When CrFeGe (space group No. 164) is calculated with r²SCAN, the enthalpy of formation is 0.0 eV per atom. When LaPTe (space group No. 62) is calculated with r2SCAN+rVV10, the enthalpy of formation is -1.5 eV per atom. We ran r²SCAN on La2Ir4ZnSb3 (space group No. 115) and found that its enthalpy of formation is -0.7 eV per atom. We ran r²SCAN on La2GaSbO7 (space group No. 74) and found that its enthalpy of formation is -2.7 eV per atom. We ran r²SCAN on Ti2PtAgAl2 (space group P-6m2) and found that its enthalpy of formation is -0.6 eV per atom. We ran r²SCAN on PrGdOs2P2O2 (space group P4mm) and found that its enthalpy of formation is -2.0 eV per atom. When CoRh2Se6 (space group No. 12) is calculated with r²SCAN, the enthalpy of formation is -0.4 eV per atom. When RbCeSeS (space group No. 160) is calculated with r2SCAN+rVV10, the enthalpy of formation is -2.1 eV per atom.